Simulation summary

With r2SCAN+rVV10, we obtain for F-43m ZnSe(110) on Pbam Bi2Al4O9(010) an ideal work of separation of 0.378 J/m², a minimum atom–atom distance between film and substrate of 1.99 Å and an interface dipole barrier of 1.32 eV.
With r2SCAN+rVV10, we obtain for Pm3̄m BaSnO₃(100) with a P4/nmm LaOBr(001) overlayer an ideal work of separation of 0.453 J/m², a minimum atom–atom distance between film and substrate of 2.90 Å and an interface dipole barrier of -1.10 eV.